According to r²SCAN+rVV10, orthorhombic AcSeCl [Pnma] has a distance to the next valence band of 0.09 eV.
At the DFT-r2SCAN level, orthorhombic Sr3Ag8 [Immm] shows an interband ε2 (0.5 eV) of 65, an interband ε2 (0.75 eV) of 36, an interband ε2 (1 eV) of 25, an interband ε2 (1.25 eV) of 27, an interband ε2 (1.5 eV) of 17 and an interband ε2 (2 eV) of 8.9.